Calculated properties

r2SCAN+D3(BJ) predicts that C₅H₅NO₃ (P1̄, no. 2) (remark: doubtful) has a hole effective mass m_h* harmonically averaged over directions of 4.824 m_0.
DFT-PBEsol predicts that SiO2 (P212121) (+2% biaxial strain in the (010) plane) has an electron band mass of 0.55 m_0. In the lab, SiO2 (amorphous) shows an electron mass of 0.5 m_e (film, tunnelling effective mass, thermally grown thin oxide, Fowler-Nordheim tunnelling).
GLLB-SC predicts that ordered In₀.₅Al₀.₅Se (I4̄2d, no. 122) (at 1 GPa) has an electron band mass of 0.36 m_0.
DFT (LDA) predicts that bismuth scandate (R3m, no. 160) (remark: doubtful: it includes the strain energy of another functional's geometry) has an E_form of -2.55 eV/atom.